r²SCAN predicts that tetragonal CaPt2In7 [I4/mmm] has a formation energy from the elements of -0.54 eV/atom.
r²SCAN gives orthorhombic BaAl3 [Cmcm] a formation energy from the elements of -0.26 eV/atom.
r2SCAN+rVV10 gives the (130) face of tetragonal In4SnBi4 [I4/m] a WF of 4.15 eV.
r²SCAN predicts that the (10-17) face of rhombohedral Mg6Zn7InTe7Se7 [R3] has a surface energy per unit area of 0.47 J m-2.
r²SCAN predicts that orthorhombic ordered CaSe0.5S0.5 [Pmmn] has a mass density of 3.19 g/cm^3, an energy above the lowest-energy combination of other phases of 93 meV per atom and an E_coh of 4.71 eV/atom.
r2SCAN+rVV10 gives monoclinic Eu2CBi [Cc] a formation energy from the elements of -0.72 eV/atom.
r²SCAN predicts that the (301) face of tetragonal MgNi4As2 [P4_2/mnm] (without spin polarization) has a surface energy per unit area of 1.22 J m-2.
r2SCAN+U gives orthorhombic Sr7Cu6Ti6O17S6 [Immm] a computed VBM–CBM gap of 0.00 eV.
r²SCAN gives tetragonal YFe11Al [P4/nmm] a site magnetic moment (max.) of 2.85 Bohr magnetons, a magnetization of 1.91 T, an absolute DOS spin polarization at E_F of 47 % and a ferromagnetic stabilization energy relative to the lowest competing magnetic order of 46 meV per magnetic atom.
r²SCAN gives orthorhombic PbReO4 [Cmcm] a V/N of 13.6 Å³ per atom.
r2SCAN+rVV10 gives CsRbNi18In16Sb4 [R3m] a formation energy from the elements of -0.25 eV/atom.
r2SCAN+U predicts that triclinic MgAl7Mo8O24 [P1] has a mass density of 4.71 g/cm^3 and an energy above the lowest-energy combination of other phases of 111 meV per atom.
r2SCAN+rVV10 gives monoclinic lanthanum metal [C2/m] (remark: the magnetic order is undecided) a site magnetic moment (max.) of 0.12 Bohr magnetons, a magnetization of 0.00 T, an absolute DOS spin polarization at E_F of 0.00 % and a ferromagnetic stabilization energy relative to the lowest competing magnetic order of -1.1 meV per magnetic atom.
r²SCAN predicts that monoclinic ordered Ga1.125Al0.875O3 [Pm] has a net spin moment of 0.00 Bohr magnetons per atom.
r2SCAN+rVV10 predicts that the neutral Se vacancy (VSe) in monoclinic LiCa3AlAs2Se2 [P2/m] (Se-rich growth conditions) has an E_form of 5.18 eV.
r²SCAN gives rhombohedral KLa12Sn2VO24 [R3] a mass density of 5.67 g/cm^3, an energy above the lowest-energy combination of other phases of 115 meV per atom and an E_coh of 6.41 eV/atom.
r²SCAN gives cubic V4C3N [Pm-3m] a compression modulus of 299 GPa.
r2SCAN+rVV10 predicts that triclinic GdIn7Se20 [P1] has a computed VBM–CBM gap of 1.37 eV.
r²SCAN gives the (001) surface of Sc15Zr21B4C36 [Cm] a surface energy per unit area of 1.47 J m-2.
r²SCAN gives the He interstitial (He(i)) in monoclinic NaTi6O12 [C2/m] an E_b of one added He atom of -0.20 eV, a V(host + one He atom) − V(host) of 0.7 Å3 and a Δμ_tot of the cell upon incorporation of a single He atom of 0.00 Bohr magnetons.
r²SCAN predicts that rhombohedral Pt2BiSb3 [R-3] has a mass density of 11.29 g/cm^3, an energy above the lowest-energy combination of other phases of 19 meV per atom, an E_coh of 3.99 eV/atom and a density of states at the Fermi energy of 0.14 per eV per atom.
rev-vdW-DF2 predicts that tetragonal Hf2Ta2PdSe [P4/nmm] has a mass density of 13.19 g/cm^3, an energy above the lowest-energy combination of other phases of 124 meV per atom and a density of states at the Fermi energy of 0.66 per eV per atom.
r²SCAN predicts that Zr4V2W3Re3 [R-3m] has a shear modulus G of 86 GPa and an elastic modulus (E) of 227 GPa.
r2SCAN+rVV10 gives HfSn2 [Fddd] a V/N of 22.1 Å³ per atom.